PET-OMAD-S (machine-learned potential) run on Cu2AsBr (P3m1, No. 156) (remark: doubtful: it includes the strain energy of another functional's geometry) finished: E_f = -0.02 eV/atom
DFT-PBE run on CrAuS2 (P-3m1, No. 164) finished: volumetric mass density = 7.498 g/cm³, average nearest-neighbor distance = 2.520 Å, cell parameter a = 3.610 Å, average distance from the S site to its 6 nearest neighbors = 2.598 Å
PET-MAD-S 1.6 (machine-learned potential) run on zinc silicon nitride (R3m, No. 160) finished: lowest optical-branch frequency at the BZ center (negative for an imaginary mode) = 181.3 cm-1
PBE+U run on AlCrO3 (R3c) finished: average volume per atom = 9.5 A^3/atom